Computed values

Crystal, Space group, Functional, Remark, net magnetic moment μ [μB/atom]
GaPd₂Sb, P2₁/c, DFT (r2SCAN), -, 0.00
CsSbS₂, P2₁/c, r2SCAN+rVV10, -, 0.00
MgHo₂Si₂, P4/mbm, DFT (r2SCAN), 4f moments left out, 0.00
YAgTe2, Cm, r2SCAN+rVV10, -, 0.00
Mg15ZnSe8S8, Fmm2, r2SCANh, -, 0.00
ZnNdI, P-3m1, rev-vdW-DF2, 4f moments left out; the magnetic order is undecided, 0.11
EuCaN₂, C2/m, r2SCAN+rVV10, -, 0.00
UCsSbO₆, Imma, DFT (r2SCAN), -, 0.00
kesterite ZnAg₂SiSe₄, -, r2SCAN+rVV10, -, 0.00
AgPF₆, Fm-3m, r2SCAN+rVV10, -, 0.00
Ga₄Co₃Mn, P4/mmm, DFT (r2SCAN), -, 0.23
V7O13, P-1, r2SCAN+U+rVV10, -, 0.45